First-principles data

Within r²SCAN, zinc interstitial at the Ga-core 30-degree Shockley partial in gallium monophosphide (F-43m, no. 216) (Burgers vector 1/6⟨112⟩, line along ⟨110⟩, glide plane (111), core structure: glide set, with its core atoms paired along the line, one defect per 15.4 Å of line) (remark: this method missed its lab check in Si) is found to have a binding energy to the dislocation (positive = attractive) at a Fermi level 0.42 eV above the VBM of 1.38 eV and a binding energy to the dislocation (positive = attractive) at a Fermi level 1.47 eV above the VBM of 1.65 eV.
Within harmonic transition-state theory on rev-vdW-DF2, the loss of one O atom from adsorbed CH3CCC(CH3)O to the Co/Si-terminated CoSi2(110) surface, leaving CH3CCCCH3* and O* (remark: this method missed its lab check on barriers; the saddle has no imaginary mode on a rigid slab) is found to have a log10(k_f/s⁻¹) at 200 °C of 4.8, a log10(k_f/s⁻¹) at 300 °C of 6.1, a log10(k_f/s⁻¹) at 400 °C of 7.0, a log10 of the reverse rate constant in s⁻¹ at 300 °C, per site at unit coverages of -1.5 and a log10 of the reactive sticking coefficient at 300 °C of 0.0.
An In antisite on the P site in cubic indium monophosphide (F-43m, no. 216) (charge-state-specific ground-state geometry) was studied in HSE06 (remark: the spin is unsure), where its E(-/0) - E_VBM equals 0.99 eV, its pressure coefficient of the energy separation from the VBM up to the (0/-1) level equals 3 meV/GPa and its pressure coefficient of E_C − ε(0/-1) equals 85 meV/GPa.
A substitutional Zr impurity at the Hf site next to interstitial O in o-hafnium(IV) oxide (Pca21, no. 29) (charge +1, spin 1/2, about C1 symmetry, nucleus: Hf with 7 O at 2.03 to 2.25 Å, 4.56 Å from the atom with the most spin) was studied in HSE06 (remark: this charge is never the stable one; the electron may be partly the host's own; the isotropic part lacks core polarization), where its smallest-magnitude principal value of the ¹⁷⁷Hf hyperfine tensor equals 4.11 MHz, its principal component of A(¹⁷⁷Hf) with the second-largest magnitude equals 4.15 MHz and its ¹⁷⁷Hf HFC principal value A_ii (greatest in magnitude) equals 6.68 MHz.
Within TASK on r²SCAN geometries, SiC (polytype 3C, space group F-43m, dopant V, Si-site dopant occupancy 3.12%, concentration 1.5×10²¹ cm⁻³) (periodic dopant array, charge state q = 0, cell fixed to the undoped r2SCAN lattice, local symmetry -42m, no SOC) (remark: not checked against measurements; another form is close in energy, and other methods may prefer it) is found to have a zone-folding-corrected conduction-band group velocity relative to the undoped band's, at the Fermi level that one electron per dopant would give of 0.80, a spectral weight retained by the unfolded CB at the energy that one electron per dopant would fill it to of 72 %, a V character of the CB (at E_F for 1 e⁻ per dopant) of 29 % and a conduction-band character from the original atom on the dopant site before substitution, at the one-electron-per-dopant Fermi level of 2.3 %.
Within r²SCAN, an In atom (bonded to 5 O; 2.64 Å from the defect) at an O vacancy holding one H (charge -1; as H on metal; the missing O was bonded to 3 In and 1 Ga; nearest metals In at 2.2 Å, In at 2.6 Å, Ga at 2.7 Å, In at 2.8 Å and In at 3.3 Å) in amorphous InGaZnO_x (In/Ga/Zn molar ratio 5/1/6) (remark: not checked against measurements; a learned potential made the glass; it may ionize in a larger cell; metals trap two of the electrons, and in HSE06 such forms are almost never as stable as charge +1; without the cell's charged background, about 0.2 eV higher per unit of positive charge; with the core hole its sign may differ) is found to have an In 1s XPS binding energy shift (initial-state approximation) referenced to the mean of all In sites in the defect-free film of 0.14 eV and an initial-state In 1s core-level shift (CLS) from the same atom's binding energy in the pristine structure of 0.65 eV.
Within HSE06-D3//r²SCAN+rVV10, Ru(EtCp)2 adsorbed on amorphous Al2O3 with 7.2 F per nm² (adsorbed without dissociation, 0.45/nm²) (remark: not checked against measurements; one small patch, and a learned potential made the glass; the surface is metastable, as it has a lower form) is found to have an E_ad (negative values indicate attraction to the surface) of -1.37 eV.
Within PBEsol, the band of the C-C stretch of CH3 bonded to C (the lower in wavenumber of 2 such; 2 modes per cell) at the reacting site after the step O-H* + SiMe3(NEt2) → O-SiMe2(NEt2)* + CH4 on a-SiO2 surface at a coverage of 4.1 OH/nm² (1.5 nm² surface cell) (remark: not checked against measurements; one small patch, and a learned potential made the glass; the product may have lower forms; rough, from few k-points) is found to have an infrared intensity per cell, sum of the two in-plane polarizations of 98 km/mol.